Calculated properties

Task: estimate the MS2 result for bcc Ta.
Answer: density of states within about 0.2 eV of the Fermi energy 1.299 states/eV per atom and average Fermi velocity 6.142 10⁵ m/s

Q: What does r2SCAN give for γ-CuTi-type AgTi?
A: The lattice parameter a is 2.900 Å and the c-axis lattice parameter is 8.150 Å.
In the lab, it shows a = 4.11 Å (tP4).